Computed values

Within PBEsol, MgCd2ZnS4 [P3m1] (P3m1 order with 30% unlike pairs) is found to have an enthalpy of formation of -0.86 eV per atom. Within LDA, a 2D sheet of AlAuSe2 (remark: doubtful) is found to have an ionisation energy of 5.37 eV. L12 Pb3La [#221] (+1% biaxial strain in the (001) plane) was studied in LDA (remark: doubtful), where its ⟨v_F⟩ equals 5.223 10⁵ m/s. Cs6OBr4 [#167] (-2.25% biaxial strain in the (10-10) plane) was studied in PBEsol, where its unit-cell parameter c equals 16.84 Å, its density ρ equals 4.223 g cm⁻³, its mean nearest-neighbour distance equals 3.101 Å, its distance from cesium to the closest atom in its first coordination shell equals 2.823 Å, its maximum distance from Cs to its first-shell neighbors equals 2.858 Å and its out-of-plane strain ε_⊥ for the (10-10) orientation equals 1.902 %. In2Zn2MgO6 [#160] (+2.4% biaxial strain in the (0001) plane, other dimensions held) was studied in PBEsol, where its strain energy equals 14.55 meV per atom and its average in-plane stress (σ_xx + σ_yy)/2 (tensile > 0) equals 7.505 GPa. Within PW91, MoCrTaC3 [#156] (+2% biaxial strain in the (0001) plane) is found to have a density of states within about 0.2 eV of the Fermi energy of 0.447 states/eV per atom, a spin polarisation near the Fermi level of -3.95 % and a max. atomic spin moment m_s of 2.003 Bohr magnetons. Within MACE-MPA-0 (machine-learned potential), ScGe2TaO8 [#82] is found to have an enthalpy of formation of -2.52 eV per atom. Within PET-OMAD-S (machine-learned potential), W3TaSi8 [P2/m] is found to have a lowest ω_opt(Γ) (< 0 if imaginary) of 134.4 cm-1. Within r2SCAN, AgSbTeSe [R3m] (on the lattice of AuSbTeSe) (remark: doubtful) is found to have a density of states within about 0.2 eV of the Fermi energy of 0.099 states/eV per atom. Within PBEsol, Zn3Cd2O5 [#160] (on the lattice of Mg2Zn3O5) is found to have a mean nearest-neighbour distance of 1.948 Å and a mean bond length between the Cd site and its 4 nearest neighbours of 2.085 Å. monoclinic ZrO2 [P21/c] was studied in r²SCAN+rVV10, where its average electron effective mass equals 1.42 m_0. Within PBE, Al2Ag3Ni3 [#25] (-1% biaxial strain in the (001) plane) is found to have a density of states within about 0.2 eV of the Fermi energy of 0.538 states/eV per atom, a strain energy of 1.557 meV per atom and an average in-plane stress (σ_xx + σ_yy)/2 (tensile > 0) of -1.764 GPa. Within PBEsol, MnNaF3 [#221] is found to have an enthalpy of formation of -2.45 eV per atom. MoNb2Si6 [#21] (-1.5% biaxial strain in the (001) plane) was studied in PBEsol, where its V/N equals 13.7 A^3/atom. Within PBEsol, Mo3WS3Se5 [#156] (-2.4% biaxial strain in the (0001) plane) is found to have a theoretical minimum direct energy gap of 1.379 eV. Within PBE, NiAs-type MoN is found to have an a of 2.854 Å, a unit-cell parameter c of 5.684 Å, a density ρ of 9.108 g cm⁻³ and a mean nearest-neighbour distance of 2.176 Å. In experiments on MoN (hexagonal), the density is 9.2 g/cm³ (298 K).